{"compound": "L10 NiPt", "space_group": "P4/mmm, No. 123", "method": "PBE", "remark": "doubtful", "⟨ρλ⟩ (orientational average) [10⁻¹⁶ Ω m²]": 4.962, "basal-plane ρλ [10⁻¹⁶ Ω m²]": 4.932}